First-principles data

Compound, Symmetry, Theory, Volume [Å³/atom]
ScBr2Cl, "P1, no. 1", rVV10, 28.8
TlPbTeI, R3m, rSCAN, 39.4